Calculations on an isolated system of one neutral hydrogen atom and one neutral arsenic atom (lowest electronic state found, relative to the separated-atom limit) with scalar-relativistic r²SCAN (remark: not checked against measurements) yield an interaction energy (0.6 Å apart) of 45.67 eV, an interaction energy (0.7 Å apart) of 26.75 eV, an interaction energy (0.8 Å apart) of 15.00 eV, an interaction energy (0.9 Å apart) of 7.638 eV, an interaction energy (1 Å apart) of 3.062 eV and an interaction energy (1.1 Å apart) of 0.259 eV.

With scalar-relativistic LDA, we obtain for an isolated system of one neutral sodium atom and one neutral lanthanum atom (lowest electronic state found, relative to the separated-atom limit) (remark: not checked against measurements) an interaction energy (0.5 Å apart) of 1132.3 eV, an interaction energy (0.6 Å apart) of 665.4 eV, an interaction energy (0.7 Å apart) of 402.1 eV, an interaction energy (0.8 Å apart) of 244.5 eV, an interaction energy (0.9 Å apart) of 153.5 eV and an interaction energy (1 Å apart) of 100.8 eV.

With scalar-relativistic CCSD(T), we obtain for an isolated system of one neutral potassium atom and one neutral technetium atom (lowest electronic state found, relative to the separated-atom limit) (remark: not checked against measurements) an interaction energy (0.7 Å apart) of 513.1 eV, an interaction energy (0.8 Å apart) of 310.4 eV, an interaction energy (0.9 Å apart) of 189.0 eV, an interaction energy (1 Å apart) of 120.0 eV, an interaction energy (1.1 Å apart) of 77.96 eV and an interaction energy (1.2 Å apart) of 51.71 eV.

With scalar-relativistic LDA, we obtain for an isolated pair of neutral Be and Nb atoms (lowest electronic state found, relative to the separate atoms) (remark: not checked against measurements) an interaction energy (0.35 Å apart) of 1003.7 eV, an interaction energy (0.4 Å apart) of 711.4 eV, an interaction energy (0.45 Å apart) of 514.3 eV, an interaction energy (0.5 Å apart) of 379.9 eV, an interaction energy (0.6 Å apart) of 219.7 eV and an interaction energy (0.7 Å apart) of 133.8 eV.

Calculations on an isolated pair of neutral Ag and Os atoms (lowest electronic state found, relative to the separate atoms) with scalar-relativistic LDA (remark: not checked against measurements; lacks spin-orbit coupling, which matters here) yield an interaction energy (1.1 Å apart) of 158.5 eV, an interaction energy (1.2 Å apart) of 99.71 eV, an interaction energy (1.3 Å apart) of 62.91 eV, an interaction energy (1.4 Å apart) of 39.49 eV, an interaction energy (1.5 Å apart) of 24.57 eV and an interaction energy (1.6 Å apart) of 15.06 eV.

With scalar-relativistic PBE0, we obtain for an isolated system of one neutral sulfur atom and one neutral lead atom (lowest electronic state found, relative to the separated-atom limit) (remark: not checked against measurements) an interaction energy (0.3 Å apart) of 7713.8 eV, an interaction energy (0.35 Å apart) of 5213.9 eV, an interaction energy (0.4 Å apart) of 3634.6 eV, an interaction energy (0.45 Å apart) of 2591.0 eV, an interaction energy (0.5 Å apart) of 1891.6 eV and an interaction energy (0.6 Å apart) of 1076.9 eV.

Calculations on an isolated pair of neutral Br and Pt atoms (lowest electronic state found, relative to the separate atoms) with scalar-relativistic r²SCAN (remark: not checked against measurements; lacks spin-orbit coupling, which matters here) yield an interaction energy (1.1 Å apart) of 135.7 eV, an interaction energy (1.2 Å apart) of 83.84 eV, an interaction energy (1.3 Å apart) of 51.52 eV, an interaction energy (1.4 Å apart) of 31.03 eV, an interaction energy (1.5 Å apart) of 17.90 eV and an interaction energy (1.6 Å apart) of 9.468 eV.

Calculations on an isolated system of one neutral silicon atom and one neutral lead atom (lowest electronic state found, relative to the separated-atom limit) with scalar-relativistic LDA (remark: not checked against measurements; lacks spin-orbit coupling, which matters here) yield an interaction energy (1.6 Å apart) of 7.988 eV, an interaction energy (1.8 Å apart) of 1.309 eV, an interaction energy (2 Å apart) of -1.506 eV and an interaction energy (2.2 Å apart) of -2.867 eV.